Computed values

An In atom (neighbours O at 2.03, 2.04, 2.05 and 2.10 Å; nearest metal Ga at 3.14 Å; 2.17 Å from the defect) at an O vacancy (charge +2; the missing O was bonded to 3 In; nearest metals In at 2.2 Å, In at 2.3 Å, In at 2.4 Å, Ga at 3.6 Å and Ga at 3.8 Å) in amorphous indium gallium oxide with an atomic In:Ga ratio of 3:1 was studied in LAK on r2SCAN geometries (remark: such values missed their lab check, which had only other elements; a learned potential made the glass; includes a lasting rearrangement of the glass), where its C_Q(¹¹⁵In) equals 179 MHz and its asymmetry parameter of the nuclear quadrupole interaction equals 0.79.
An In atom (bonded to 6 O at 2.09 to 2.49 Å) in amorphous In-Ga-Zn oxide (In:Ga:Zn = 10:1:1) (defect-free, quenched sample 6) was studied in r2SCAN with semicore states (remark: such values missed their lab check, which had only other elements; a learned potential made the glass), where its C_Q(¹¹⁵In) equals 285 MHz.
Within r2SCAN meta-GGA, an In atom (with a share of the trapped electrons; neighbours O at 2.18, 2.21, 2.21, 2.25 and 2.36 Å; nearest metal In at 2.89 Å; 3.93 Å from the defect) at interstitial H (charge -1; as a hydroxyl; nearest metals In at 2.6 Å, In at 2.7 Å, In at 2.8 Å, Zn at 3.2 Å and In at 3.2 Å) in amorphous indium gallium zinc oxide with an atomic ratio of In:Ga:Zn = 4:1:1 (remark: such values missed their lab check, which had only other elements; a learned potential made the glass; it may ionize in a larger cell; metals trap two of the electrons, and in HSE06 such forms are almost never as stable as charge +1) is found to have a C_Q(¹¹⁵In) of 202 MHz and an asymmetry parameter of the nuclear quadrupole interaction of 0.26.
An In atom (bonded to 6 O; 3.02 Å from the defect) at an O vacancy (charge 0; the missing O was bonded to 1 In and 2 Ga; nearest metals Ga at 1.5 Å, In at 2.1 Å, Ga at 2.1 Å, In at 3.0 Å and In at 3.5 Å) in amorphous indium gallium oxide with an atomic In:Ga ratio of 2:1 was studied in LAK on r2SCAN geometries (remark: such values missed their lab check, which had only other elements; a learned potential made the glass), where its C_Q(¹¹⁵In) equals -217 MHz.
Within r2SCAN meta-GGA, an In atom (neighbours O at 2.02, 2.03, 2.18, 2.22 and 2.28 Å; nearest metal In at 3.23 Å; 2.66 Å from the defect) at interstitial H (charge +1; as a hydroxyl; nearest metals Zn at 2.4 Å, In at 2.7 Å, In at 2.7 Å, Zn at 2.9 Å and Zn at 3.0 Å) in amorphous In-Ga-Zn oxide (In:Ga:Zn = 2:1:3) (remark: such values missed their lab check, which had only other elements; a learned potential made the glass; the sign means little, as η is near 1) is found to have a C_Q(¹¹⁵In) of -236 MHz and an asymmetry parameter of the nuclear quadrupole interaction of 0.93.
An In atom (bonded to 6 O at 2.05 to 2.32 Å) in amorphous In2O3 (defect-free, quenched sample 5) was studied in LAK on r2SCAN geometries (remark: such values missed their lab check, which had only other elements; a learned potential made the glass), where its C_Q(¹¹⁵In) equals -147 MHz.
Within r2SCAN meta-GGA, an In atom (bonded to 6 O; 2.65 Å from the defect) at an O vacancy holding one H (charge -1; as H on metal; the missing O was bonded to 3 In and 1 Ga; nearest metals Ga at 1.9 Å, In at 2.4 Å, In at 2.6 Å, In at 2.7 Å and In at 3.1 Å) in amorphous indium gallium oxide with an atomic In:Ga ratio of 1:1 (remark: such values missed their lab check, which had only other elements; a learned potential made the glass; it may ionize in a larger cell; metals trap two of the electrons, and in HSE06 such forms are almost never as stable as charge +1; includes a lasting rearrangement of the glass) is found to have a C_Q(¹¹⁵In) of -185 MHz and an asymmetry parameter of the nuclear quadrupole interaction of 0.58.
An In atom (bonded to 5 O at 2.12 to 2.22 Å) in amorphous indium zinc oxide with an atomic In:Zn ratio of 5:1 (undefected host, quenched structure no. 4) was studied in LAK on r2SCAN geometries (remark: such values missed their lab check, which had only other elements; a learned potential made the glass), where its C_Q(¹¹⁵In) equals 201 MHz.